Compound	Symmetry	System	Functional	Remark	Result
orthorhombic SnIn2TeO8	Cmmm, orthorhombic	Al-for-Sn substitution (AlSn), 1 in 4	r2SCAN	-	net spin moment of the cell 0.999 μB; largest spin moment on one atom 0.215 μB
monoclinic K2CN2	C2/m, monoclinic	(100)-oriented surface, 5.4 Å film	HSE06	-	mean distance to the nearest neighbour 1.878 Å; distance between the film's outermost nuclei 3.102 Å; shortest distance between two atoms 1.234 Å
NbPt2Pd6	C2/m	-	PET-OMAD-S (machine-learned potential)	-	formation energy -0.3 eV/atom
cubic Bi4Si3O12	I-43d, cubic	vanadium-for-Si substitution, 1 in 6	r2SCAN	-	substitution energy 1.7 eV
orthorhombic Zn3Mg2S5	Imm2, orthorhombic	neutral Zn vacancy (VZn) (site 2 of 2), 30-atom cell	PBEsol	doubtful: the moment doesn't fit the electron count, so bands are partly filled on this k-mesh	net spin moment of the cell 1.144 μB; largest spin moment on one atom 0.215 μB
NiS2	Pnnm	(100) surface, 18.1 Å film	LDA	-	density of states within about 0.2 eV of the Fermi level 0.707 states/eV per atom
La2SnI2	P-3m1	sheet, 3 layers	HSE06+D3	-	mean distance to the nearest neighbour 3.254 Å; height between the outermost atoms 29.64 Å; mean spacing of the layers 11.07 Å
monoclinic Pt3TeS2Se3	Cm, monoclinic	isolated sheet, 2 layers	r²SCAN+D3(BJ)	doubtful	ionization potential 5.0 eV
tetragonal GaPt6Hf	P4/mmm, tetragonal	neutral Ga-on-Pt antisite defect (GaPt) (next to 4 Hf and 8 Pt), 32-atom cell, from the pure elements	HSE06	doubtful: it includes the strain energy of another functional's geometry	formation energy 0.0 eV
Fe4RhPt	F-43m	neutral Rh-on-Pt antisite, 24-atom cell	PBEsol	-	density of states within about 0.4 eV of the Fermi level 1.175 states/eV per atom; spin polarisation near the Fermi level 33.57 %; net spin moment of the cell 37.48 μB; largest spin moment on one atom 2.123 μB
tetragonal Co2NiO4	I41/amd, tetragonal	Pt-for-Ni substitution (PtNi), 1 in 4	PBEsol	-	density of states within about 0.4 eV of the Fermi level 0.681 states/eV per atom; spin polarisation near the Fermi level -34.16 %; net spin moment of the cell 6.638 μB; largest spin moment on one atom 1.222 μB
orthorhombic VNbCdO6	Amm2, orthorhombic	-	PET-OMAD-S+D3(BJ) (machine-learned potential)	-	elastic Debye temperature 224.6 K
TiCu3AgAl	Amm2	-	PET-MAD-S 1.6 (machine-learned potential)	-	volume 14 Å³/atom
hexagonal Pt3Cr	P63/mmc, hexagonal	(0001)-oriented surface, 4.5 Å film	r²SCAN+rVV10	-	magnetic moment 0.9 μB/atom
monoclinic Mn5Li7O12	P2/m, monoclinic	-	HSE06	-	largest spin moment on one atom 2.267 μB
monoclinic TlCsO2	C2/m, monoclinic	-	rMS-RPBEl	-	electron effective mass 0.31 m_e
rhombohedral Ni9TiZrY	R3m, rhombohedral	-	HISS	-	volume 13 Å³/atom
Ta3InB2	P63/mmc	neutral In vacancy, 36-atom cell, from the pure elements	r²SCAN+rVV10	doubtful: it includes the strain energy of another functional's geometry	formation energy 3.5 eV
tetragonal CuZrGe	P4/nmm, tetragonal	(001)-oriented surface, 20.0 Å film	r2SCAN	-	density of states within about 0.2 eV of the Fermi level 0.445 states/eV per atom
tetragonal In5AgAu3	I-4m2, tetragonal	(100)-oriented surface, 4.6 Å film	PET-OMat-S (machine-learned potential)	-	surface energy 0.5 J/m2
La5PSe4	I4/mmm	(001) surface, 15.0 Å film	HSE06	-	calculated band gap 0.0 eV
monoclinic SnCdAsSb	Cc, monoclinic	Ag-for-Cd substitution (AgCd), 1 in 8	HSE06	-	calculated gap between filled and empty levels 0.000 eV
monoclinic SnNb2Hf	P21/m, monoclinic	(100)-oriented surface, 12.7 Å film	r²SCAN+SOC	-	calculated band gap 0.0 eV
Cu11Al	P-62m	-	HSE06	doubtful	density of states within about 0.4 eV of the Fermi level 0.190 states/eV per atom
tetragonal SnTiZr2	P4/mmm, tetragonal	neutral Ti vacancy (VTi), 32-atom cell	PBEsol	-	density of states within about 0.4 eV of the Fermi level 1.210 states/eV per atom
tetragonal ZnCd2MgSe4	P-42m, tetragonal	-	HSE06	-	lattice constant a 5.986 Å; lattice constant c 5.981 Å
orthorhombic WVAsP	Pmn21, orthorhombic	(010)-oriented surface, 5.7 Å film	PBEsol	-	density of states within about 0.2 eV of the Fermi level 0.835 states/eV per atom
trigonal Bi2FeZr3Hf3	P31m, trigonal	Ti-for-Zr substitution (TiZr), 1 in 9	PBEsol	-	density of states within about 0.4 eV of the Fermi level 0.853 states/eV per atom
monoclinic Sc6SiGe2Br6	C2/m, monoclinic	-	rev-vdW-DF2	-	volume 24 Å³/atom
CdI2-type TiTe2	-	In-for-Ti substitution (InTi), 1 in 9	OFR2	doubtful: it includes the strain energy of another functional's geometry	substitution energy 2.3 eV
rhombohedral ZnNi4	R-3m, rhombohedral	(10-11)-oriented surface, 8.6 Å film	HISS	doubtful: it includes the strain energy of another functional's geometry	surface energy 0.8 J/m2
tetragonal Ni8Ru	I4/mmm, tetragonal	(101)-oriented surface, 12.7 Å film	HSE06	doubtful: it includes the strain energy of another functional's geometry	surface energy 1.9 J/m2